DFT results

Crystal & Case & Functional & Remark & Energy relative to the bulk β (C2/m) phase and free H2O at 0 K [meV per cation] \\
\hline
free-standing (001) nanosheet of β-Ga$_2$O$_3$ (C2/m) containing 6 layers of cations & 2 H$_2$O adsorbed per side per 37 Å², (2×1) surface unit cell, indices of the 12.2 × 3.0 × 5.8 Å bulk cell & PBEsol on r2SCAN+rVV10 geometries & not checked against measurements & -45.1 \\